Calculated properties

| Formula | System | Theory | Remark | Result |
|---|---|---|---|---|
| organosilicate glass (SiCOH) with 25% of its bridges as Si-CH2-Si (Si32C16O48H32 model) | reaction Si-C + H2O → Si-OH + H-C of one molecule with one Si-C bond, at one 1.87 Å bond picked as typical, with the attacked Si bonded to 2 O and 2 C, and the leaving C to 2 H and 2 Si at angles of 108°, 108° and 120° to the bond, in the product | r²SCAN+rVV10 | the glass is a bond-switching model | distance between the attacked Si and the leaving C 3.33 Å; separation between the Si under attack and the incoming molecule's O 1.65 Å; O–H distance (O from the molecule, H the transferred atom) 2.47 Å; distance between the leaving C and the transferred H 1.09 Å |
| Si30C10O55H30 model of organosilicate glass (SiCOH) with a methyl-to-silicon ratio of 1:3 | reaction Si-CH3 + HF → Si-F + CH4 of one molecule with one Si-CH3 bond, at one 1.83 Å bond picked as typical, with the attacked Si bonded to 3 O and 1 C, and the leaving C to 3 H and 1 Si at angles of 110°, 110° and 112° to the bond, with the molecule beside it, before it reacts | r²SCAN+rVV10 | the glass is a bond-switching model | distance between the attacked Si and the leaving C 1.83 Å; separation between the Si under attack and the incoming molecule's F 3.76 Å; F–H distance (F from the molecule, H the transferred atom) 0.95 Å; distance between the leaving C and the transferred H 3.92 Å |
| amorphous hydrogenated silicon carbonitride (a-SiCN:H) containing 21 at.% hydrogen (Si46N32C26H28 model) | reaction Si-C + H2O → Si-OH + H-C of one molecule with one Si-C bond, at one 1.9 Å bond picked as typical, with the attacked Si bonded to 2 N and 2 C, and the leaving C to 2 H and 2 Si at angles of 107°, 110° and 112° to the bond, in the product | r²SCAN+rVV10 | the glass is a bond-switching model | distance between the attacked Si and the leaving C 3.32 Å; separation between the Si under attack and the incoming molecule's O 1.63 Å; O–H distance (O from the molecule, H the transferred atom) 2.02 Å; distance between the leaving C and the transferred H 1.08 Å |
| hydrogenated amorphous silicon carbonitride (SiCN:H) with 39% H (modelled as Si36N22C28H54) | reaction Si-C + H2S → Si-SH + H-C of one molecule with one Si-C bond, at one 1.89 Å bond picked for a low transition state and for a low product, with the attacked Si bonded to 1 H, 1 N and 2 C, and the leaving C to 1 H and 3 Si at angles of 90°, 110° and 146° to the bond, at the transition state | r²SCAN+rVV10 | the glass is a bond-switching model | distance between the attacked Si and the leaving C 2.49 Å; separation between the Si under attack and the incoming molecule's S 2.88 Å; S–H distance (S from the molecule, H the transferred atom) 2.24 Å; distance between the leaving C and the transferred H 1.11 Å |
| amorphous SiOCN with 11% H (modelled as Si40O40N18C10H14) | reaction Si-C + HF → Si-F + H-C of one molecule with one Si-C bond, at one 1.98 Å bond picked for a low product, with the attacked Si bonded to 3 O and 1 C, and the leaving C to 2 H and 2 Si at angles of 101°, 102° and 140° to the bond, with the molecule beside it, before it reacts | r²SCAN+rVV10 | the glass is a bond-switching model | distance between the attacked Si and the leaving C 1.98 Å; separation between the Si under attack and the incoming molecule's F 4.94 Å; F–H distance (F from the molecule, H the transferred atom) 0.95 Å; distance between the leaving C and the transferred H 4.20 Å |
| hydrogenated a-SiC containing 42 atom % H (Si40C44H60 supercell) | reaction Si-CH3 + NH3 → Si-NH2 + CH4 of one molecule with one Si-CH3 bond, at one 1.86 Å bond picked for a low product, with the attacked Si bonded to 4 C, and the leaving C to 3 H and 1 Si at angles of 107°, 113° and 114° to the bond, with the molecule beside it, before it reacts | r²SCAN+rVV10 | the glass is a bond-switching model | distance between the attacked Si and the leaving C 1.84 Å; separation between the Si under attack and the incoming molecule's N 4.26 Å; N–H distance (N from the molecule, H the transferred atom) 1.02 Å; distance between the leaving C and the transferred H 2.60 Å |
| organosilicate glass (SiCOH) with CH3/Si = 2/3 (Si27C18O45H54 model) | reaction Si-CH3 + H2 → Si-H + CH4 of one molecule with one Si-CH3 bond, at one 1.83 Å bond picked for a low transition state, with the attacked Si bonded to 3 O and 1 C, and the leaving C to 3 H and 1 Si at angles of 110°, 111° and 113° to the bond, with the molecule beside it, before it reacts | r²SCAN+rVV10 | the glass is a bond-switching model | distance between the attacked Si and the leaving C 1.83 Å; r(Si_attacked–H_mol) for the molecule's attacking atom 3.64 Å; interatomic distance between the reacting molecule's attacking H and the migrating H 0.74 Å; distance between the leaving C and the transferred H 4.34 Å |
| amorphous SiBCN network in which 8% of the atoms are hydrogen (simulation cell Si28B24N54C8H10) | reaction Si-C + H2 → Si-H + H-C of one molecule with one Si-C bond, at one 1.9 Å bond picked as typical, with the attacked Si bonded to 3 N and 1 C, and the leaving C to 2 B and 2 Si at angles of 99°, 107° and 119° to the bond, in the product | r²SCAN+rVV10 | the glass is a bond-switching model | distance between the attacked Si and the leaving C 3.47 Å; r(Si_attacked–H_mol) for the molecule's attacking atom 1.43 Å; interatomic distance between the reacting molecule's attacking H and the migrating H 3.18 Å; distance between the leaving C and the transferred H 1.11 Å |
| organosilicate glass (SiCOH) with CH3/Si = 1 (Si22C22O33H66 model) | reaction Si-CH3 + H2O → Si-OH + CH4 of one molecule with one Si-CH3 bond, at one 1.84 Å bond picked for a low transition state, with the attacked Si bonded to 3 O and 1 C, and the leaving C to 3 H and 1 Si at angles of 111°, 111° and 112° to the bond, with the molecule beside it, before it reacts | r²SCAN+rVV10 | the glass is a bond-switching model | distance between the attacked Si and the leaving C 1.84 Å; separation between the Si under attack and the incoming molecule's O 3.92 Å; O–H distance (O from the molecule, H the transferred atom) 0.97 Å; distance between the leaving C and the transferred H 3.36 Å |
| amorphous Si-O-C network in which 9% of the atoms are C and none are H (model stoichiometry Si42C10O64) | reaction Si-C + HF → Si-F + H-C of one molecule with one Si-C bond, at one 1.98 Å bond picked for a low product, with the attacked Si bonded to 3 O and 1 C, and the leaving C to 4 Si at angles of 108°, 108° and 120° to the bond, in the product | r²SCAN+rVV10 | the glass is a bond-switching model | distance between the attacked Si and the leaving C 3.95 Å; separation between the Si under attack and the incoming molecule's F 1.60 Å; F–H distance (F from the molecule, H the transferred atom) 3.86 Å; distance between the leaving C and the transferred H 1.10 Å |